Formula; Symmetry; Functional; Formation enthalpy [eV/atom]
Mg4PdGa; I422; PET-OMat-S (machine-learned potential); -0.4
LaRu2In2B; P4/mmm; r2SCAN; -0.5
SrCdSSe; R3m; RPA@r2SCAN; -1.5
Hg3WN4; I-42m; PBEsol; 0.5
ordered In0.5Ga0.25Al0.25N; I-4; PET-OMat-S (machine-learned potential); -0.4
Ta2Ti3Ni; R-3m; MACE-MPA-0 (machine-learned potential); -0.1
ordered BeTe0.75S0.25; Pm; MACE-MPA-0+D3(BJ) (machine-learned potential); -0.4
KNbTe2; P6_3/mmc; BEEF-vdW; -0.6